r²SCAN gives Re_Ag at the (111) intrinsic stacking fault in Ag (Fm-3m) a magnetic moment of Re (on the site nearest the fault plane) of 2.31 μB and a magnetic moment of Re (far from the fault) of 2.18 μB.